## amorphous phase of In-Ga-Zn-O with 3:1:1 cation stoichiometry, In atom (neighbours O at 2.09, 2.10, 2.19, 2.22, 2.32 and 2.62 Å; nearest metal Zn at 2.98 Å; 3.04 Å from the defect) at interstitial H (charge +1; as a hydroxyl; nearest metals In at 2.6 Å, In at 2.6 Å, In at 3.0 Å, Ga at 3.2 Å and In at 3.8 Å)
LAK ΔSCF on r2SCAN geometries results
remark: not checked against measurements; a learned potential made the glass; without the cell's charged background, about 0.2 eV higher per unit of positive charge
In 3d chemical shift in binding energy, referenced to the average of all In sites in the defect-free film: 0.41 eV

## amorphous phase of In-Ga-Zn-O with 3:1:2 cation stoichiometry, In atom (with a share of the trapped electrons; neighbours O at 2.13, 2.16, 2.23 and 2.34 Å; nearest metal Ga at 2.55 Å; 1.88 Å from the defect) at an O vacancy (charge 0; the missing O was bonded to 1 In, 1 Ga and 2 Zn; nearest metals Ga at 1.7 Å, In at 1.9 Å, Zn at 2.4 Å, Zn at 2.9 Å and Zn at 2.9 Å)
HSE06 ΔSCF on r2SCAN geometries results
remark: not checked against measurements; a learned potential made the glass; includes a lasting rearrangement of the glass
In 3d chemical shift in binding energy, referenced to the average of all In sites in the defect-free film: -0.01 eV

## amorphous In-Ga mixed oxide with a molar In-to-Ga ratio of 3:1, In atom (neighbours O at 2.04, 2.13, 2.13, 2.16 and 2.20 Å; nearest metal Ga at 3.20 Å; 3.71 Å from the defect) at interstitial H (charge +1; as a hydroxyl; nearest metals In at 2.6 Å, In at 2.7 Å, In at 2.8 Å, Ga at 2.9 Å and In at 3.5 Å)
r2SCAN ΔSCF results
remark: not checked against measurements; a learned potential made the glass; without the cell's charged background, about 0.2 eV higher per unit of positive charge
In 3d chemical shift in binding energy, referenced to the average of all In sites in the defect-free film: -0.04 eV

## amorphous In-Zn mixed oxide with a molar In-to-Zn ratio of 2:1, In atom (with a share of the trapped electrons; neighbours O at 2.16, 2.16 and 2.18 Å; nearest metal Zn at 2.70 Å; 1.69 Å from the defect) at an O vacancy (charge 0; the missing O was bonded to 2 In and 2 Zn; nearest metals In at 1.7 Å, Zn at 2.2 Å, In at 2.4 Å, Zn at 2.6 Å and Zn at 3.3 Å)
r2SCAN ΔSCF results
remark: not checked against measurements; a learned potential made the glass
In 3d chemical shift in binding energy, referenced to the average of all In sites in the defect-free film: -0.11 eV

## In₂O₃ with an amorphous structure, In atom (neighbours O at 2.12, 2.15, 2.17, 2.17, 2.18 and 2.20 Å; nearest metal In at 3.15 Å; 2.85 Å from the defect) at interstitial H (charge +1; as a hydroxyl; nearest metals In at 2.5 Å, In at 2.6 Å, In at 2.7 Å, In at 2.7 Å and In at 2.7 Å)
r2SCAN ΔSCF results
remark: not checked against measurements; a learned potential made the glass; without the cell's charged background, about 0.2 eV higher per unit of positive charge
In 3d chemical shift in binding energy, referenced to the average of all In sites in the defect-free film: -0.01 eV

## amorphous InGaZnO4, In atom (with a share of the trapped electrons; neighbours O at 2.13, 2.16, 2.16 and 2.37 Å; nearest metal Zn at 2.58 Å; 4.56 Å from the defect) at interstitial H (charge -1; as a hydroxyl; nearest metals Ga at 2.5 Å, Ga at 2.5 Å, Zn at 2.6 Å, Zn at 3.0 Å and In at 3.3 Å)
LAK ΔSCF on r2SCAN geometries results
remark: not checked against measurements; a learned potential made the glass; it may ionize in a larger cell; metals trap two of the electrons, and in HSE06 such forms are almost never as stable as charge +1; includes a lasting rearrangement of the glass; without the cell's charged background, about 0.2 eV higher per unit of positive charge
In 3d chemical shift in binding energy, referenced to the average of all In sites in the defect-free film: -0.89 eV

## amorphous In-Ga-Zn oxide (In:Ga:Zn = 4:2:3), In atom (neighbours O at 2.07, 2.12, 2.18 and 2.19 Å; H at 1.78 Å; nearest metal Zn at 3.20 Å; 1.78 Å from the defect) at interstitial H (charge -1; as H on metal; nearest metals In at 1.8 Å, Zn at 1.8 Å, Ga at 2.8 Å, In at 2.9 Å and Zn at 3.0 Å)
HSE06 ΔSCF on r2SCAN geometries results
remark: not checked against measurements; a learned potential made the glass; usually not the lowest form at this charge; without the cell's charged background, about 0.2 eV higher per unit of positive charge
In 3d chemical shift in binding energy, referenced to the average of all In sites in the defect-free film: -0.04 eV

## amorphous phase of In-Ga-Zn-O with 2:2:1 cation stoichiometry, In atom (with a share of the trapped electrons; neighbours O at 2.14, 2.17 and 2.20 Å; nearest metal Ga at 2.71 Å; 5.78 Å from the defect) at interstitial H (charge -1; as a hydroxyl; nearest metals Zn at 2.5 Å, In at 2.7 Å, Zn at 2.7 Å, In at 3.0 Å and Ga at 3.1 Å)
LAK ΔSCF on r2SCAN geometries results
remark: not checked against measurements; a learned potential made the glass; metals trap two of the electrons, and in HSE06 such forms are almost never as stable as charge +1; without the cell's charged background, about 0.2 eV higher per unit of positive charge
In 3d chemical shift in binding energy, referenced to the average of all In sites in the defect-free film: -0.14 eV

## amorphous phase of In-Ga-Zn-O with 1:1:2 cation stoichiometry, In atom (neighbours O at 2.05, 2.14, 2.19, 2.22, 2.25 and 2.36 Å; nearest metal Zn at 3.01 Å; 2.95 Å from the defect) at interstitial H (charge +1; as a hydroxyl; nearest metals Zn at 2.4 Å, Zn at 2.6 Å, Zn at 2.9 Å, In at 2.9 Å and In at 3.4 Å)
r2SCAN ΔSCF results
remark: not checked against measurements; a learned potential made the glass; without the cell's charged background, about 0.2 eV higher per unit of positive charge
In 3d chemical shift in binding energy, referenced to the average of all In sites in the defect-free film: 0.23 eV

## amorphous In-Zn mixed oxide with a molar In-to-Zn ratio of 5:1, In atom (with a share of the trapped electrons; neighbours O at 2.09, 2.24, 2.30, 2.35 and 2.61 Å; nearest metal In at 2.83 Å; 2.66 Å from the defect) at interstitial H (charge -1; as a hydroxyl; nearest metals In at 2.4 Å, In at 2.7 Å, In at 2.7 Å, In at 2.7 Å and In at 2.8 Å)
r2SCAN ΔSCF results
remark: not checked against measurements; a learned potential made the glass; it may ionize in a larger cell; metals trap two of the electrons, and in HSE06 such forms are almost never as stable as charge +1; without the cell's charged background, about 0.2 eV higher per unit of positive charge
In 3d chemical shift in binding energy, referenced to the average of all In sites in the defect-free film: -0.43 eV

## amorphous phase of In-Ga-Zn-O with 10:1:1 cation stoichiometry, In atom (neighbours O at 2.08, 2.13, 2.13 and 2.13 Å; H at 1.83 Å; nearest metal In at 3.07 Å; 1.83 Å from the defect) at an O vacancy holding one H (charge +1; as H on metal; the missing O was bonded to 3 In; nearest metals In at 2.0 Å, In at 2.3 Å, In at 2.4 Å, In at 3.1 Å and In at 3.6 Å)
LAK ΔSCF on r2SCAN geometries results
remark: not checked against measurements; a learned potential made the glass; without the cell's charged background, about 0.2 eV higher per unit of positive charge
In 3d chemical shift in binding energy, referenced to the average of all In sites in the defect-free film: 0.11 eV

## HfO₂ film on the In-terminated InP(001) substrate, In atom (bonded to 4 O at 2.11 to 2.36 Å and 1 P at 2.61 Å; 0.1 Å into the amorphous HfO2 from the interface) in a stack
r2SCAN ΔSCF on HSE06 geometries results
remark: atoms' shifts narrowly missed their lab check; one small model of the interface; includes this model's interface dipole
indium 3d binding energy minus its average over the interior of the InP: -0.07 eV

## amorphous In-Ga mixed oxide with a molar In-to-Ga ratio of 1:1, In atom (with a share of the trapped electrons; neighbours O at 2.02, 2.16, 2.38 and 2.53 Å; nearest metal In at 2.94 Å; 1.75 Å from the defect) at an O vacancy (charge 0; the missing O was bonded to 4 In; nearest metals In at 1.7 Å, In at 2.1 Å, In at 2.5 Å, In at 2.6 Å and Ga at 3.8 Å)
HSE06 ΔSCF on r2SCAN geometries results
remark: not checked against measurements; a learned potential made the glass; includes a lasting rearrangement of the glass
In 3d chemical shift in binding energy, referenced to the average of all In sites in the defect-free film: -0.76 eV

## amorphous In-Zn mixed oxide with a molar In-to-Zn ratio of 1:1, In atom (neighbours O at 2.11, 2.16, 2.20, 2.27 and 2.36 Å; H at 1.96 Å; nearest metal Zn at 3.38 Å; 1.96 Å from the defect) at an O vacancy holding two H (charge +2; as one H on metal and a hydroxyl; the missing O was bonded to 4 In; nearest metals In at 2.0 Å, In at 2.1 Å, In at 2.4 Å, In at 2.6 Å and In at 3.5 Å)
HSE06 ΔSCF on r2SCAN geometries results
remark: not checked against measurements; a learned potential made the glass; without the cell's charged background, about 0.2 eV higher per unit of positive charge
In 3d chemical shift in binding energy, referenced to the average of all In sites in the defect-free film: -0.03 eV

## amorphous phase of In-Ga-Zn-O with 5:1:3 cation stoichiometry, In atom (with a share of the trapped electrons; neighbours O at 2.17, 2.19 and 2.27 Å; nearest metal Zn at 2.76 Å; 1.35 Å from the defect) at an O vacancy (charge 0; the missing O was bonded to 2 In and 2 Zn; nearest metals In at 1.4 Å, Zn at 1.8 Å, Zn at 2.6 Å, In at 2.6 Å and Zn at 3.1 Å)
LAK ΔSCF on r2SCAN geometries results
remark: not checked against measurements; a learned potential made the glass
In 3d chemical shift in binding energy, referenced to the average of all In sites in the defect-free film: 0.06 eV

## amorphous phase of In-Ga-Zn-O with 2:1:1 cation stoichiometry, In atom (with a share of the trapped electrons; neighbours O at 2.11, 2.18, 2.18 and 2.30 Å; nearest metal In at 2.89 Å; 2.71 Å from the defect) at interstitial H (charge -1; as a hydroxyl; nearest metals Ga at 2.4 Å, Ga at 2.7 Å, In at 2.7 Å, Ga at 2.8 Å and Ga at 3.1 Å)
LAK ΔSCF on r2SCAN geometries results
remark: not checked against measurements; a learned potential made the glass; the structure isn't a minimum in HSE06; it may ionize in a larger cell; metals trap two of the electrons, and in HSE06 such forms are almost never as stable as charge +1; without the cell's charged background, about 0.2 eV higher per unit of positive charge
In 3d chemical shift in binding energy, referenced to the average of all In sites in the defect-free film: -0.38 eV